{"formula": "amorphous Ga2O3", "case": "Ga atom (bonded to 5 O; to 4 O without the defect; 3.97 Å from the defect) at an O vacancy with one H 2.5 Å away (charge -1; as H on metal; the missing O was bonded to 3 Ga; the metals nearest to the vacant site are Ga at 1.1 Å, Ga at 1.6 Å, Ga at 2.5 Å, Ga at 3.1 Å and Ga at 3.4 Å)", "xc": "HSE06 on r2SCAN geometries", "remark": "such values missed their lab check; a learned potential made the glass; metals trap two of the electrons", "C_Q(⁷¹Ga) [MHz]": 18.1}